HSE06 hybrid DFT gives interstitial O near the interface of amorphous ZrO2 on amorphous Al2O3 (2.7 Å into the amorphous ZrO2 from interface 1, bonded to 1 Al + 1 O at charge +2, bonded to 3 Al at charge -2) (remark: one site in one model; includes a wider rearrangement of the stack; the defect moves or rebonds away from this site; its depth differs with its charge; this method missed its lab check) a thermodynamic transition level ε(+1/0) relative to the valence band maximum of amorphous ZrO₂ of 1.04 eV, a (+1/0) charge transition level below the CBM of amorphous ZrO₂ of 4.02 eV, a thermodynamic transition level ε(+1/0) relative to the valence band maximum of amorphous Al₂O₃ of 1.09 eV and a (+1/0) charge transition level below the CBM of amorphous Al₂O₃ of 4.35 eV.
LAK on r2SCAN geometries predicts that an In atom (bonded to 5 O; 3.74 Å from the defect) at interstitial H (charge -1; as a hydroxyl; nearest metals Zn at 2.6 Å, In at 2.9 Å, In at 2.9 Å, Ga at 3.0 Å and In at 3.1 Å) in amorphous In-Ga-Zn oxide (In:Ga:Zn = 3:1:1) (remark: such values missed their lab check, which had only other elements; a learned potential made the glass; it may ionize in a larger cell; metals trap two of the electrons, and in HSE06 such forms are almost never as stable as charge +1; the sign means little, as η is near 1) has a nuclear quadrupole interaction constant C_Q(¹¹⁵In) of -215 MHz.
HSE06 hybrid DFT predicts that rhenium substituting for gallium in indium gallium zinc oxide (P2/m) (Ga and Zn ordered in rows, charge +1, spin 3/2, about C1 symmetry, nucleus: Ga with 5 O at 1.85 to 2.21 Å, 3.5 Å from the atom with the most spin) has a CQ(⁶⁹Ga) of 13.6 MHz, an asymmetry of the EFG tensor of 0.50, a N↑ − N↓ in the atom's Voronoi cell of 0.018 electrons, an integrated s spin density inside the atomic PAW sphere of 0.011 electrons, a PAW-sphere p spin population of the atom of 0.010 electrons and a d-orbital spin population in the atom's PAW sphere of 0.002 electrons.
r2SCAN+rVV10//rev-vdW-DF2 predicts that the reaction Al(CH₃)₂ClI* + Cu* → Al(CH₃)ClI* + Cu(CH₃)* on Al/Cu-terminated θ-CuAl₂(101) (remark: this method puts whole depositions too far uphill) has an energy of reaction with all species adsorbed separately of -0.29 eV.
RPBE + defect scattering theory predicts that C on Si's site near Si on Hf's site in dihafnium silicide (I4/mcm) (remark: not checked against measurements) has an isotropic average of the dilute-limit defect resistivity per at.% of 43.2 μΩ cm per at.%.
r2SCAN-D4/SMD//B3LYP-D4 gives the aqueous cleavage of the Ge-Ge bond of Ge(OH)₃-GeH₃ (a cluster model of germanium) by HF with H₃O⁺ (associative route in 1 M pre-associated etchant with 3 extra explicit solvent waters, an alternative to the lowest-lying route located) (remark: this method missed its lab check; ωB97M-V's barriers for Ge and SiGe are far above those from measured etch rates) a ΔG‡(25 °C, largest rise from reactants or any earlier minimum) of 174.1 kJ mol⁻¹.
PBE0-D3(BJ)/SMD//B3LYP-D4 predicts that the oxidation of the Ga–P bond in the GaP cluster model Ga(OH)₂(H₂O)-PH₂ by H₂O₂ in aqueous solution (without extra explicit H₂O, c(etchant) = 1 mol/L, stepwise oxidation route) (remark: this method missed its lab check; the change with temperature is unreliable; B3LYP-D4 and ωB97M-V disagree, so the saddle may be misplaced; the metal has fewer neighbors than in many solids, so may react far more easily than its film; the metal may hold too few waters; ωB97M-V's barriers on metals are below measured ones) has a log10 of the Eyring rate constant per bond (s⁻¹) at 80 °C and 1 M etchant of -0.6.
r2SCAN on r2SCAN+rVV10 geometries predicts that a freestanding (001)-oriented antipolar Pbca Hf₀.₅Zr₀.₅O₂ thin film with a thickness of 6 cation layers (indexed on a 10.0 × 5.2 × 5.1 Å cell, Hf and Zr in alternate planes, bare, doped with 1 Si for Hf per 53 Å² cell, dopants in the outermost cation layer) (remark: the same calculation in r2SCAN+rVV10 missed its lab check) has an energy change on moving Si from the middle of the film to this site (negative if favorable) of -2.523 eV per Si.